Simulation summary

We ran r2SCAN on interstitial O paired with the Si vacancy in 4H-carborundum (hexagonal Si site, spin moment 0 μB in charge state 0 and 1 μB in charge state -1) (remark: the same atoms are lower as another defect; the spin is unsure; may be a broken-symmetry spin state; such values missed their lab check) and found that its lattice relaxation energy in charge state 0, starting from the relaxed structure of charge state -1 is 0.47 eV, its Huang–Rhys S of the final charge state 0 after a vertical transition at the geometry of charge state -1 is 9.6, its effective phonon energy ħΩ in charge state 0, along the 0/-1 configuration coordinate is 43 meV, its lattice relaxation energy in charge state -1, starting from the relaxed structure of charge state 0 is 0.28 eV, its Huang–Rhys S of the final charge state -1 after a vertical transition at the geometry of charge state 0 is 6.4 and its effective phonon energy ħΩ in charge state -1, along the 0/-1 configuration coordinate is 33 meV.